Within LAK on r²SCAN geometries, an O atom (bonded to 1 In, 1 Ga and 1 Zn; to 1 In, 1 Ga and 2 Zn without the defect; 3.36 Å from the defect) at interstitial H (charge -1; as a hydroxyl; nearest metals Ga at 2.5 Å, Zn at 2.6 Å, Zn at 2.7 Å, In at 2.7 Å and Zn at 2.8 Å) in InGaZnO4 quenched into the amorphous state at 270 K ps⁻¹ (remark: such values missed their lab check; a learned potential made the glass; it may ionize in a larger cell; metals trap two of the electrons, and in HSE06 such forms are almost never as stable as charge +1; includes a lasting rearrangement of the glass) is found to have a C_Q (e²qQ/h) of ¹⁷O of 3.81 MHz.
Within HSE06 on r²SCAN geometries, an O atom (bonded to 2 In, 1 Ga and 2 Zn; to 1 In, 1 Ga and 2 Zn without the defect; 3.50 Å from the defect) at an O vacancy holding one H (charge -1; as H on metal; the missing O was bonded to 1 In, 1 Ga and 2 Zn; nearest metals In at 1.9 Å, Ga at 1.9 Å, Zn at 2.4 Å, Zn at 2.4 Å and Zn at 3.4 Å) in amorphous In-Ga-Zn-O (In:Ga:Zn = 2:1:3) (remark: such values missed their lab check; a learned potential made the glass; it may ionize in a larger cell; metals trap two of the electrons, and in HSE06 such forms are almost never as stable as charge +1) is found to have a C_Q (e²qQ/h) of ¹⁷O of -3.52 MHz.
An O atom (bonded to 3 Ga; 3.26 Å from the defect) at interstitial H (charge -1; as a hydroxyl; nearest metals Ga at 2.6 Å, Ga at 2.6 Å, Ga at 2.8 Å, Ga at 2.9 Å and Ga at 3.1 Å) in amorphous Ga2O3 was studied in DFT-r2SCAN (remark: such values missed their lab check; a learned potential made the glass; metals trap two of the electrons, and in HSE06 such forms are almost never as stable as charge +1; includes a lasting rearrangement of the glass), where its C_Q (e²qQ/h) of ¹⁷O equals 4.99 MHz and its EFG tensor asymmetry equals 0.34.
Within HSE06 on r²SCAN geometries, an O atom (bonded to 3 In and 1 Ga; to 2 In and 1 Ga without the defect; 3.04 Å from the defect) at an O vacancy holding one H (charge -1; as H on metal; the missing O was bonded to 3 In and 1 Zn; nearest metals Ga at 1.6 Å, In at 1.7 Å, In at 2.4 Å, Zn at 3.0 Å and In at 3.6 Å) in amorphous In-Ga-Zn oxide (In:Ga:Zn = 2:1:1) (remark: such values missed their lab check; a learned potential made the glass; metals trap two of the electrons, and in HSE06 such forms are almost never as stable as charge +1) is found to have a C_Q (e²qQ/h) of ¹⁷O of 4.28 MHz.
Within DFT-r2SCAN, an O atom (bonded to 3 In; to 4 In without the defect; 3.60 Å from the defect) at interstitial H (charge -1; as a hydroxyl; nearest metals In at 2.7 Å, In at 2.7 Å, In at 2.9 Å, In at 3.1 Å and Zn at 3.1 Å) in amorphous ternary oxide containing indium and zinc in a mole ratio of 1 to 1 (remark: such values missed their lab check; a learned potential made the glass; it may ionize in a larger cell; metals trap two of the electrons, and in HSE06 such forms are almost never as stable as charge +1; includes a lasting rearrangement of the glass; the sign means little, as η is near 1) is found to have a C_Q (e²qQ/h) of ¹⁷O of -4.69 MHz and an EFG tensor asymmetry of 0.94.
An O atom (bonded to 2 In and 2 Zn at 1.97 to 2.12 Å) in amorphous In-Ga-Zn-O (In:Ga:Zn = 1:1:2) (defect-free, melt-quenched sample 6) was studied in DFT-r2SCAN (remark: such values missed their lab check; a learned potential made the glass), where its C_Q (e²qQ/h) of ¹⁷O equals 1.54 MHz and its EFG tensor asymmetry equals 0.84.
Within DFT-r2SCAN, an O atom (bonded to 1 In and 3 Zn; 3.14 Å from the defect) at an O vacancy (charge +2; the missing O was bonded to 1 In and 3 Zn; nearest metals In at 2.3 Å, Zn at 2.4 Å, Zn at 2.5 Å, Zn at 2.7 Å and Zn at 3.3 Å) in amorphous ternary oxide containing indium and zinc in a mole ratio of 1 to 2 (remark: such values missed their lab check; a learned potential made the glass; the sign means little, as η is near 1) is found to have a C_Q (e²qQ/h) of ¹⁷O of -3.04 MHz and an EFG tensor asymmetry of 0.97.
Within DFT-r2SCAN, an O atom (bonded to 4 In; 3.05 Å from the defect) (the higher in coupling of 2 such) at an O vacancy holding two H (charge +2; as one H on metal and a hydroxyl; the missing O was bonded to 3 In; nearest metals In at 1.8 Å, In at 2.2 Å, In at 2.3 Å, In at 3.7 Å and In at 3.7 Å) in amorphous In-Ga oxide (In:Ga = 3:1) (remark: such values missed their lab check; a learned potential made the glass) is found to have a C_Q (e²qQ/h) of ¹⁷O of 2.48 MHz and an EFG tensor asymmetry of 0.83.